Computed values

r²SCAN run on (001)-oriented Ag2PrGe2 surface (I4/mmm, No. 139) finished: surface energy = 1.02 J/m²
r²SCAN+rVV10 run on (210)-oriented PbPdTi surface (F-43m, No. 216) finished: surface energy = 1.62 J/m²
r²SCAN+rVV10 run on (001)-oriented Ni4Th3Sr surface (Pmmn, No. 59) finished: surface energy = 0.40 J/m²
r²SCAN run on (0001)-oriented Pb3Te4 surface (R-3m, No. 166) finished: surface energy = 0.14 J/m²
r²SCAN run on (013)-oriented VTh2N3 surface (Immm, No. 71) finished: surface energy = 1.58 J/m²
r²SCAN+rVV10 run on (110)-oriented Zn4LiPo5 surface (I-4, No. 82) finished: surface energy = 0.40 J/m²
r²SCAN run on (10-13)-oriented W2CO2 surface (P-6m2, No. 187) (remark: perhaps lowered by a distortion) finished: surface energy = 3.09 J/m²
r²SCAN+rVV10 run on (221)-oriented TlPd3H surface (Pm-3m, No. 221) finished: surface energy = 1.48 J/m²